DFT results

wurtzite-stannite Cu2ZnGeS4, Ge on the Zn site (Ge_Zn)
functional: r2SCAN with HSE06 band edges
remark: further charges may be stable
number of unpaired electrons in the +2 charge state: 0.00
number of unpaired electrons in the +1 charge state: 1
number of unpaired electrons in the 0 charge state: 0.00